First-principles data

lanthanum monogermanide in Cmcm, No. 63, temperature: 300 / Boltzmann equation in r2SCAN (remark: without scattering by electrons or spins; metallic, and in good metals electrons carry most of the heat; the lattice part leaves out scattering by electrons, so may be too high) / mean phonon thermal conductivity at room temperature calculated with the r2SCAN functional 5.59 W/m-K / r2SCAN BTE phonon thermal conductivity κ_ph in the direction of poorest heat conduction at room temperature 3.96 W/m-K / highest-to-lowest directional ratio of lattice thermal conductivity κ_l at room temperature obtained by solving the BTE with r2SCAN force constants 1.71
nitrosyl fluoride in P2_1/m, No. 11 / CCSD(T) on pairs of molecules (with Hartree-Fock, MP2 and D4 for the rest) / E_latt from CCSD(T) 25.2 kJ mol⁻¹
ZnBeGe2N4 in I-4, No. 82 / r2SCAN / clamped-ion permittivity ε_∞ computed with the r2SCAN functional 5.27
Ca2AsI in R-3m, No. 166 / HSE06 / calculated band gap 2.18 eV
TiSi2O6 in C2/c, No. 15 / r2SCAN / Debye-averaged speed of sound 5.27 km s⁻¹ / longitudinal sound velocity along the fastest direction 8.73 km s⁻¹ / slowest speed of sound in any crystal direction 4.31 km s⁻¹ / acoustic impedance Z (polycrystal) 25.8 MRayl / Cahill minimum thermal conductivity κ_min at room temperature 1.43 W/m-K
Na2HgSnSe4 in I-4, No. 82 / r2SCAN / bulk modulus B_0 26 GPa
MgHg2Te3 in Cc / AMSET without the carriers' screening of phonons (r2SCAN's bands fitted to HSE06's, with spin-orbit coupling) / ratio of POP to total scattering rate for electrons in the pristine crystal at T = 600 K 97 % / n-type power factor anisotropy at 600 K (AMSET, best-axis peak over worst-axis value at the same doping) 1.0 / AMSET-calculated best-axis power factor (PF) at 600 K, maximized over electron concentration 3.4 μW/(cm K²) / σ (AMSET, n_e = 10¹⁹ cm⁻³, T = 600 K) 266 S/cm / AMSET carrier mobility at an n-type doping level of 10¹⁹ cm⁻³ and T = 600 K 166 cm2/V·s
(103) Mn4Al11 surface in P-1, No. 2 / r2SCAN / work function φ 4.16 eV
dipotassium cyanamide in C2/m, No. 12 / optB86b-vdW / V/N 17.7 Å3/atom
TlHClF in Ima2, (110) surface / r2SCAN+rVV10 (remark: perhaps lowered by a distortion) / γ_surf 0.49 J m-2
Zr3AlN in Cmcm, No. 63 / r2SCAN / bulk modulus B_0 146 GPa
KZn4P3 in R-3m, No. 166 / strained cells' levels (r2SCAN, without spin-orbit coupling) / electron DP constant 4.2 eV
(132) Ti6CrCo5 surface in Cmmm, No. 65 / r2SCAN / γ_surf 2.26 J m-2
SrNi4O8 in R-3m, No. 166 / r2SCAN / calculated band gap 0.23 eV
Cu2HgGeTe4 in I-4 / r2SCAN+rVV10 / shear modulus 22 GPa / modulus of elasticity 58 GPa
FeGaAl in I4mm, No. 107, double counting: fixed, bands: r2scan, kelvin: 600, wavelength: 5000 / r2SCAN+DMFT at 600 K with a fixed double counting / band gap in the paramagnetic state (DMFT optics) 0.0 eV / DMFT reflectance at 5000 nm 51 % / flat-surface solar absorptivity calculated by DMFT 47.1 %
Al3BN4 in Pmn2_1, No. 31 / r2SCAN / bulk modulus B_0 241 GPa
NaCl-type praseodymium(III) nitride / Meep, on r2SCAN+rVV10 with the gap of HSE06 / wire-grid polarizer extinction ratio at 365 nm 12.2 dB / wire-grid polarizer transmittance at 365 nm 72 %
(221) MgSi2 surface in P4_332, No. 212 / r2SCAN (remark: perhaps lowered by a distortion) / γ_surf 0.40 J m-2
Sc3Ir2 in P-3m1, No. 164 / r2SCAN / density 8.85 g/cm³ / energy above the lowest-energy combination of other phases 31 meV/atom / crystal binding energy relative to isolated atoms 6.20 eV/atom / N(E_F) 0.68 per eV per atom
(110) ScIr3B surface in Pm-3m, No. 221 / r2SCAN / γ_surf 2.33 J m-2
YCrTeO6 in P-31c / Boltzmann equation in the hybrid HSE06 (remark: without scattering by spins) / lattice thermal conductivity anisotropy ratio κ_max/κ_min at room temperature (BTE, HSE06) 1.54 / phonon thermal conductivity κ_ph in the direction where it is lowest, from the Boltzmann equation with HSE06 at room temperature 9.49 W/m-K / orientation-averaged phonon thermal conductivity at room temperature calculated with the HSE06 hybrid functional 12.88 W/m-K
fcc elemental gallium / r2SCAN+rVV10 / calculated band gap 0.00 eV; vs observed: Ga (Cmce): band gap = 0 eV (a metal, no gap)
zinc-blende boron monophosphide in F-43m, No. 216 / Slack's formula on r2SCAN's elastic constants / κ_lat at room temperature from Slack's equation 429.69 W/m-K; vs observed: thermal conductivity = 4.6 W/(cm K), or 460 W/(m K) (zincblende)